Computed values

Crystal, Case, Method, Remark, Fermi contact term for ⁶⁹Ga [MHz], "b(⁶⁹Ga) (axial hf term, A∥ = a + 2b) [MHz]"
wurtzite gallium nitride, "substitutional Au impurity at the Ga site, charge -1, spin 1/2, about C3v symmetry, nucleus: Ga with 4 N at 1.92 to 1.96 Å, 3.21 Å from the atom with the most spin, mean of 3 alike", HSE, the isotropic part lacks core polarization, -45.6, 1.00